Calculated properties

GGA-PBE run on Al₂YLaO₆ [P4/mmm, tetragonal], at 5 GPa (remark: doubtful) finished: directionally averaged hole effective mass (harmonic mean) = 0.857 m₀
GGA-PBE run on NaLiNb2O6 [R3], +1.5% shear strain between [0001] and [11-20] (remark: doubtful) finished: directionally averaged hole effective mass (harmonic mean) = 2.485 m₀
GGA-PBE run on LuNbO4 [Cmmm] finished: directionally averaged hole effective mass (harmonic mean) = 3.462 m₀, isotropic shear modulus μ (Hill approximation) = 83.51 GPa, VRH Young's modulus = 216.3 GPa, νH = 0.295, speed of sound (longitudinal, polycrystalline) = 6.405 km s⁻¹
PBE+D3(BJ)+U run on SnZnO₂ [P4mm, tetragonal] finished: directionally averaged hole effective mass (harmonic mean) = 1.445 m₀
r²SCAN run on InSbSeTe₂ [Cm, monoclinic] finished: directionally averaged hole effective mass (harmonic mean) = 0.428 m₀
GGA-PBEsol run on InAlO3 [R-3c] finished: directionally averaged hole effective mass (harmonic mean) = 1.655 m₀, isotropic shear modulus μ (Hill approximation) = 73.78 GPa, VRH Young's modulus = 196.6 GPa, elastic stiffness c11 = 324.8 GPa, elastic stiffness c12 = 231.3 GPa
revPBE+D3(BJ)-ATM run on GeSiN₂O [P2₁, monoclinic], +1.5% biaxial (100) strain at constant perpendicular cell length finished: directionally averaged hole effective mass (harmonic mean) = 1.991 m₀, strain energy Es = 4.026 meV/atom, mean in-plane normal stress in the tension-positive convention = 3.386 GPa
PBEsol+D3(BJ) run on CdB2I8 [P-3m1], on the lattice of ZnB2I8 finished: directionally averaged hole effective mass (harmonic mean) = 1.173 m₀
DFT-LDA run on SnGe₄Si₇ [Cm, monoclinic] (remark: doubtful: the gap is so narrow that the bands may be inverted) finished: directionally averaged hole effective mass (harmonic mean) = 0.153 m₀
GGA-PBE run on beta-Sn₃N₄ [P6₃/m, hexagonal] (remark: doubtful: the gap is so narrow that the bands may be inverted) finished: directionally averaged hole effective mass (harmonic mean) = 2.914 m₀
r²SCAN+rVV10 run on SrCaZr2O6 [P4/mmm] (remark: doubtful) finished: directionally averaged hole effective mass (harmonic mean) = 1.268 m₀
DFT-LDA run on Zn₂HgS₃ [P3m1, trigonal], +1% biaxial (0001) strain at constant perpendicular cell length finished: directionally averaged hole effective mass (harmonic mean) = 0.289 m₀
GGA-PBE run on ordered Zr₀.₅Ti₀.₅O₂ [Pmmm, orthorhombic], uniaxial [001] strain of +1% finished: directionally averaged hole effective mass (harmonic mean) = 2.591 m₀, strain energy Es = 1.144 meV/atom, longitudinal stress in uniaxial tension (+) or compression (−) = 3.388 GPa
TPSS run on ordered Cd₀.₅Hg₀.₂₅Zn₀.₂₅S [P3m1, trigonal], +1.6% (0001) biaxial strain finished: directionally averaged hole effective mass (harmonic mean) = 0.300 m₀
GGA-PBE run on Ti₃Bi₄O₁₂ [C2/m, monoclinic], at 4 GPa finished: directionally averaged hole effective mass (harmonic mean) = 1.627 m₀
PBE+D3(BJ) run on AgNa7O4 [R-3m] (remark: doubtful) finished: directionally averaged hole effective mass (harmonic mean) = 3.983 m₀